* surface reaction CCCHCHCC_ads → CCHCHCC_ads + C_ads over Mo(110): harmonic transition-state theory on optB88-vdW//rev-vdW-DF2 (remark: the same calculation in rev-vdW-DF2 missed its lab check on barriers) log10 of the forward rate constant in s⁻¹ (200 °C) 1.3, log10 of the forward rate constant in s⁻¹ (300 °C) 3.4, log10 of the forward rate constant in s⁻¹ (400 °C) 4.8, log10 of the backward rate constant in s⁻¹ (300 °C, per site at unit coverages) 2.5
* splitting of cyclo[C(CH2CH3)(O)CHCHCHCH] into an ethylcyclopentadienyl ligand and atomic oxygen (all adsorbed) on the (0001) face of ruthenium: harmonic transition-state theory on optB88-vdW//rev-vdW-DF2 (remark: the same calculation in rev-vdW-DF2 missed its lab check on barriers) log10 of the forward rate constant in s⁻¹ (200 °C) 12.1, log10 of the forward rate constant in s⁻¹ (300 °C) 12.2, log10 of the forward rate constant in s⁻¹ (400 °C) 12.4, log10 of the backward rate constant in s⁻¹ (300 °C, per site at unit coverages) -1.3